Bi2WO6 (bismuth tungsten oxide) (Aea2, #41), gap: HSE06, wavelength: 589, thickness: 500 | r2SCAN with spin-orbit coupling, by independent particles and with the shift to HSE06's gap, at 589 nm | refractive index at 589 nm, if that lies below the direct gap with spin-orbit coupling 2.47 | birefringence at 589 nm, if that lies below the direct gap with spin-orbit coupling 0.048